Computed values

PET-OMat-S+D3(BJ) (machine-learned potential) gives MgCdPb2P4 in I-4, tetragonal (remark: without LO-TO splitting) a highest-frequency Γ mode without LO–TO splitting of 360 cm⁻¹.
r²SCAN predicts that β-aluminium titanate has a static dielectric constant κ of 14.3.